Cd2HgTe3 [P-4m2], neutral Cd vacancy (site 2 of 3), 24-atom cell; HSE06 (remark: doubtful: the moment doesn't fit the electron count, so bands are partly filled on this k-mesh); calculated maximum gap around the Fermi energy 0.774 eV; calculated energy separation between the highest filled and lowest empty states 0.000 eV; total magnetic moment per cell 0.750 μ_B; maximum spin magnetic moment on a single atom 0.135 μ_B
La2Au3GaAl4 [P-4m2, #115], Sn incorporated on the Al sublattice (Sn(Al)) (site 2 of 3), 12.5% Sn doping; PBEsol; cell length a 4.412 Å; c-axis length 10.59 Å; average distance from the impurity site to the 4 nearest atoms 2.712 Å; relative variation of the volume per atom 2.004 %
BaMg6Sn2 [P4/mmm], neutral Sn-on-Mg antisite (14-fold site), 36-atom cell, from the pure elements; r2SCAN+SOC; E_f -0.18 eV
CrFeSb4 [P2/m, #10]; r²SCAN; volume 22.1 Å3/atom
Nb6SnS8 [P-3, #147]; PBEsol; density of states within about 0.4 eV of the Fermi energy 0.354 states/eV per atom
Sr2AgGa3Ge4 [P-4m2, #115], neutral Ga self-interstitial (Ga(i)), 30-site supercell, all Δμ = 0 relative to the elemental phases; HSE06 (remark: doubtful: it includes the strain energy of another functional's geometry); E_f 1.72 eV
HfMoSn2Se8, Ga incorporated on the Sn sublattice (Ga(Sn)) in a sheet, 1/6 substitution; r²SCAN (remark: doubtful: the cells may differ in a second way, such as a distortion that only some of them made, so their differences needn't come from the stated change); E_vac − E_F 5.69 eV
BSi2As [I-42d, #122]; PET-MAD-S 1.6 (machine-learned potential); bulk modulus B 107 GPa
MgZn5S5Te [P3m1], neutral S-on-Te antisite, 48-atom cell, from the pure elements; MACE-MPA-0 (machine-learned potential); E_f -0.96 eV
Si2Te2I [P-1, #2], free-standing 2D crystal, 1-layer slab; HSE12; valence band maximum below the vacuum level 5.54 eV
YNi2Zn4, (100)-cut slab, approximately 10 Å thick, indexed in the ordered unit cell, with Hg on the outermost Zn sites; r²SCAN; E_vac − E_F 4.37 eV
ordered Ta0.5Nb0.5C [P-6m2, #187]; r²SCAN; cell length a 3.696 Å; c-axis length 4.428 Å
Be3CuS4 [P-43m]; r²SCAN; formation energy per atom -0.92 eV atom⁻¹
Pt2GeBi [Pbcm, #57], (100) facet, t_film = 7.8 Å; HSE06; calculated band gap E_g 0.00 eV
Fe5Co3B8 [Pm, #6]; r²SCAN; cell length a 6.652 Å; b-axis lattice constant 2.949 Å; c-axis length 6.723 Å
BaMgAu2Zn2 [C2/m, #12], neutral O interstitial (O(i)), 24-site supercell; LDA+U; density of states within about 0.4 eV of the Fermi energy 0.392 states/eV per atom